Compound	Symmetry	Case	Functional	Electrosorption potential of H in RPBE [V]	Electrosorption valency of H (RPBE)
tetragonal Co₃Cu₅ intermetallic	P4/mmm	pH: 0, face: (0 0 1)	RPBE	-0.14	1